Crystal & Space group & Theory & Total magnetic moment per atom [μB/atom] & lab value \\
\hline
triclinic TlCuHg$_{2}$F$_{8}$ & P-1, No. 2 & r2SCAN+U & 0.0 & - \\
Ti3Co20B6 & Fm-3m & DFT-r2SCAN & 0.8 & Ti3Co20B6 (phase not stated): saturation moment per atom = 0.469 μB (4.2 K, at 1.8 T) \\
rhombohedral FrRuCl$_{6}$ & R-3m, No. 166 & r2SCAN+rVV10 & 0.0 & - \\
monoclinic Li$_{3}$Mg$_{2}$WO$_{6}$ & C2/m, No. 12 & r2SCAN+U & 0.0 & - \\
antiperovskite Gd$_{3}$AlC & - & DFT-r2SCAN & 0.0 & - \\
tetragonal YVRu$_{2}$ & P4/mmm, No. 123 & DFT-r2SCAN & 0.1 & - \\
tetragonal Mg$_{2}$Ni$_{6}$C & P4/mmm, No. 123 & DFT-r2SCAN & 0.0 & - \\
orthorhombic RbPtPaSe$_{3}$ & Cmcm, No. 63 & r2SCAN+rVV10 & 0.0 & - \\
orthorhombic BaCuVTe$_{3}$ & Cmcm, No. 63 & r2SCAN+rVV10 & 0.3 & - \\
cubic HfZrFeNi & F-43m, No. 216 & DFT-r2SCAN & 0.4 & - \\
monoclinic Ni$_{2}$Pt$_{4}$Cu$_{3}$ & C2/m, No. 12 & DFT-r2SCAN & 0.3 & - \\
monoclinic NaLiRuF$_{6}$ & C2/c, No. 15 & DFT-r2SCAN & 0.2 & - \\
tetragonal BiMnO$_{4}$ & I4$_{1}$/a, No. 88 & r2SCAN+U & 0.0 & - \\
monoclinic Sr$_{3}$CuSb$_{2}$O$_{9}$ & C2/m, No. 12 & r2SCAN+U & 0.0 & - \\
TaCoIrAl & F-43m & DFT-r2SCAN & 0.5 & - \\
monoclinic Ca$_{2}$PtRuO$_{6}$ & C2/m, No. 12 & DFT-r2SCAN & 0.0 & - \\
rhombohedral GdBiTe$_{3}$ & R3m, No. 160 & r2SCAN+rVV10 & 0.0 & - \\
monoclinic Ag$_{3}$CrCl$_{2}$F$_{6}$ & C2/m, No. 12 & r2SCAN+U & 0.1 & - \\
Lu2Mn12P7 & P-6 & DFT-r2SCAN & 0.0 & - \\
orthorhombic SrCaMnSe$_{3}$ & Pnma, No. 62 & r2SCAN+rVV10 & 0.0 & - \\
BaCuIrO₅ & P1̄ & DFT-r2SCAN & 0.1 & - \\
rhombohedral NaLi$_{3}$MnN$_{3}$ & R-3, No. 148 & DFT-r2SCAN & 0.1 & - \\
tetragonal HfNiPt$_{6}$ & P4/mmm, No. 123 & DFT-r2SCAN & 0.0 & - \\
Hf2FeP & P21/m & DFT-r2SCAN & 0.0 & - \\
V2FeSi2 & C2/m & DFT-r2SCAN & 0.0 & - \\
CoCl2·H2O & Pna21 & r2SCAN+U+rVV10 & 0.0 & - \\
Sr2EuCu2NbO8 & I4/mcm & DFT-r2SCAN & 0.4 & - \\
tetragonal ordered TiFePtGa$_{0.5}$Al$_{0.5}$ & P-4m2, No. 115 & DFT-r2SCAN & 0.0 & - \\
K3Ca2IrO6 & C2/m & DFT-r2SCAN & 0.0 & - \\
triclinic Mn$_{3}$Fe$_{2}$V(PO$_{4}$)$_{6}$ & P1, No. 1 & r2SCAN+U & 0.6 & - \\
MnCuZn2 & P4/mmm & DFT-r2SCAN & 0.0 & - \\
CeMgInCl6 & P-31c & r2SCAN+U & 0.1 & - \\